{"compound": "CCrNW", "space_group": "P3m1", "method": "SevenNet-l3i5 (machine-learned potential)", "VRH shear modulus G [GPa]": 124.5, "polycrystalline Young's modulus (Hill) [GPa]": 337.1, "elastic stiffness constant C11 [GPa]": 738.1, "elastic stiffness constant C12 [GPa]": 423.6, "elastic stiffness constant C13 [GPa]": 126.8, "elastic stiffness constant C33 [GPa]": 690.7}